Simulation summary

compound	space group	theory	remark	result
Y₄AsSb₂Se	P2/m	GGA-PBEsol	-	lowest ω_opt(Γ) (< 0 if imaginary) 73.78 cm⁻¹
In₂Pb₇	P3̄1m	r²SCAN	doubtful	mean density of states in a window of roughly ±0.2 eV centred on EF 0.411 states/eV per atom
C₉H₁₁ClN₂O	P1̄	rVV10	-	theoretical bandgap energy 2.68 eV
Pd2AlPb3	Fmm2	PET-OMAD-S (machine-learned potential)	-	lowest ω_opt(Γ) (< 0 if imaginary) 29.36 cm⁻¹